DFT results

When a vacancy on the silicon sublattice in titanium disilicide (TiSi$_2$) (Cmcm, no. 63) is calculated with DFT (PBEsol) (remark: the same calculation in r2SCAN missed its lab check on diffusion in compounds), the activation energy for diffusion along c (formation + migration), stoichiometric crystal at 300 °C is 1.32 eV.

We ran DFT (PBEsol) on the Si vacancy on Ni/Si-terminated fluorite NiSi2(110) (bulk-terminated surface) (remark: the same calculation in r2SCAN missed its lab check on pure metals' adatoms; which defect holds an off-stoichiometry is unsure; this ideal face wouldn't be stable in equilibrium) and found that its activation energy for diffusion along [$\bar{1}$10] (formation + migration), stoichiometric crystal at 300 °C is 2.20 eV and its activation energy Q for diffusion transverse to [$\bar{1}$10], formation plus migration, at exact stoichiometry and 300 °C is 2.36 eV.

When Si_Hf-V_Hf pair in hafnium monosilicide (HfSi) (Pnma, no. 62) is calculated with RPBE (remark: the same calculation in r2SCAN missed its lab check on diffusion in compounds; a lower path may exist), the activation energy for diffusion along c (formation + migration), stoichiometric crystal at 300 °C is 7.64 eV.

We ran RPBE on Ir on Si's site paired with one Si vacancy in IrSi (Pnma) (remark: the same calculation in r2SCAN missed its lab check on diffusion in compounds; the perfect crystal would probably distort at 0 K; a lower path may exist; the crystal distorts easily, so it may depend on the cell; may not be converged with the cell's size) and found that its total activation enthalpy of diffusion along [100], ΔH$_f$ + ΔH$_m$, at stoichiometry and 300 °C is 4.51 eV and its activation energy for diffusion along c (formation + migration), stoichiometric crystal at 300 °C is 4.51 eV.

When Si vacancy in ZrSi2 (Cmcm) is calculated with DFT (r2SCAN) (remark: this method missed its lab check on diffusion in compounds), the activation energy for diffusion along c (formation + migration), stoichiometric crystal at 300 °C is 1.47 eV.

We ran DFT (PBEsol) on a native silicon interstitial in Rh$_2$Si (Pnma, no. 62) (remark: the same calculation in r2SCAN missed its lab check on diffusion in compounds) and found that its activation energy for diffusion along c (formation + migration), stoichiometric crystal at 300 °C is 5.02 eV.

We ran DFT (r2SCAN) on Si_Ru-V_Ru pair in Ru$_2$Si (Pnma, no. 62) (remark: this method missed its lab check on diffusion in compounds; a lower path may exist) and found that its activation energy for diffusion along c (formation + migration), stoichiometric crystal at 300 °C is 3.74 eV.

We ran DFT (PBEsol) on a vacancy on the copper sublattice in Cu$_3$Al (Pmmn, no. 59) (in the setting with a < b) (remark: the same calculation in r2SCAN missed its lab check on diffusion in compounds) and found that its activation energy for diffusion along c (formation + migration), stoichiometric crystal at 300 °C is 1.99 eV.

When a native iridium interstitial in IrAl (Pm$\bar{3}$m, no. 221) is calculated with DFT (PBEsol) (remark: the same calculation in r2SCAN missed its lab check on diffusion in compounds; pairs of vacancies form at almost no cost in this crystal), the Q (formation plus migration), stoichiometric crystal at 300 °C is 8.28 eV.

When Si on Pd's site paired with one Pd vacancy in Pd2Si (P-62m) is calculated with DFT (PBEsol) (remark: the same calculation in r2SCAN missed its lab check on diffusion in compounds; its lowest form is 2 × Pd vacancy plus Si interstitial; a lower path may exist; may not be converged with the cell's size; may depend on the cell's size; the crystal distorts easily, so it may depend on the cell), the activation energy for diffusion along c (formation + migration), stoichiometric crystal at 300 °C is 4.18 eV.